{"compound": "In-Ga-O in the amorphous phase (In:Ga at. ratio 2:1)", "system": "In atom (bonded to 6 O; 2.85 Å from the defect) at interstitial H (charge +1; as a hydroxyl; nearest metals In at 2.5 Å, Ga at 2.6 Å, In at 2.6 Å, Ga at 2.8 Å and In at 2.8 Å)", "method": "LAK on r²SCAN geometries", "remark": "such values missed their lab check, which had only other elements; a learned potential made the glass; the sign means little, as η is near 1", "quadrupole coupling constant C_Q of ¹¹⁵In [MHz]": -229}
{"compound": "In-Ga-Zn oxide (amorphous, 3:2:1 metal atomic ratio)", "system": "In atom (bonded to 6 O; 3.83 Å from the defect) at an O vacancy holding one H (charge +1; as H on metal; the missing O was bonded to 2 In and 1 Ga; nearest metals In at 1.9 Å, In at 2.1 Å, Ga at 2.7 Å, Ga at 3.1 Å and Ga at 3.4 Å)", "method": "r2SCAN", "remark": "such values missed their lab check, which had only other elements; a learned potential made the glass", "quadrupole coupling constant C_Q of ¹¹⁵In [MHz]": -133, "EFG tensor asymmetry": 0.32}
{"compound": "In-Ga-Zn oxide (amorphous, 4:1:1 metal atomic ratio)", "system": "In atom (bonded to 5 O at 2.05 to 2.50 Å), defect-free quenched configuration #6", "method": "HSE06 on r²SCAN geometries", "remark": "such values missed their lab check, which had only other elements; a learned potential made the glass", "quadrupole coupling constant C_Q of ¹¹⁵In [MHz]": -324}
{"compound": "amorphous In2O3", "system": "In atom (neighbours O at 2.15, 2.20, 2.26, 2.32 and 2.38 Å; H at 1.80 Å; nearest metal In at 3.33 Å; 1.8 Å from the defect) at an O vacancy holding one H (charge +1; as H on metal; the missing O was bonded to 4 In; nearest metals In at 2.0 Å, In at 2.4 Å, In at 2.5 Å, In at 2.6 Å and In at 3.4 Å)", "method": "r2SCAN", "remark": "such values missed their lab check, which had only other elements; a learned potential made the glass", "quadrupole coupling constant C_Q of ¹¹⁵In [MHz]": -330, "EFG tensor asymmetry": 0.57}
{"compound": "In-Ga-O in the amorphous phase (In:Ga at. ratio 1:1)", "system": "In atom (bonded to 6 O at 2.05 to 2.43 Å), defect-free quenched configuration #5", "method": "HSE06 on r²SCAN geometries", "remark": "such values missed their lab check, which had only other elements; a learned potential made the glass", "quadrupole coupling constant C_Q of ¹¹⁵In [MHz]": -299}
{"compound": "In-Ga-Zn oxide (amorphous, 2:1:2 metal atomic ratio)", "system": "In atom (bonded to 5 O; to 6 O without the defect; 3.08 Å from the defect) at interstitial H (charge -1; as H on metal; nearest metals Zn at 1.6 Å, Ga at 1.8 Å, In at 2.8 Å, In at 3.1 Å and In at 3.3 Å)", "method": "HSE06 on r²SCAN geometries", "remark": "such values missed their lab check, which had only other elements; a learned potential made the glass; usually not the lowest form at this charge", "quadrupole coupling constant C_Q of ¹¹⁵In [MHz]": 236}
{"compound": "In-Ga-Zn oxide (amorphous, 2:1:3 metal atomic ratio)", "system": "In atom (bonded to 5 O; 2.55 Å from the defect) at interstitial H (charge +1; as a hydroxyl; nearest metals In at 2.5 Å, In at 2.6 Å, Ga at 2.6 Å, Zn at 2.7 Å and In at 2.7 Å)", "method": "r2SCAN", "remark": "such values missed their lab check, which had only other elements; a learned potential made the glass", "quadrupole coupling constant C_Q of ¹¹⁵In [MHz]": 252, "EFG tensor asymmetry": 0.67}
{"compound": "In-Ga-O in the amorphous phase (In:Ga at. ratio 3:1)", "system": "In atom (bonded to 6 O at 2.12 to 2.39 Å), defect-free quenched configuration #5", "method": "r2SCAN", "remark": "such values missed their lab check, which had only other elements; a learned potential made the glass; the sign means little, as η is near 1", "quadrupole coupling constant C_Q of ¹¹⁵In [MHz]": 198, "EFG tensor asymmetry": 0.94}